DFT results

We ran DFT-r2SCAN on Ru-99 Mossbauer data on Zr₅RuSb₃ (zirconium ruthenium antimonide) [P6₃/mcm] and found that its δ(Ru) relative to metallic Ru is 0.32 mm/s, its electric quadrupole interaction parameter eQV_zz for ruthenium is -1.13 mm/s, its ruthenium electric field gradient (V_zz) is -14.6 ×10²¹ V/m² and its η_Q(Ru) is 0.00.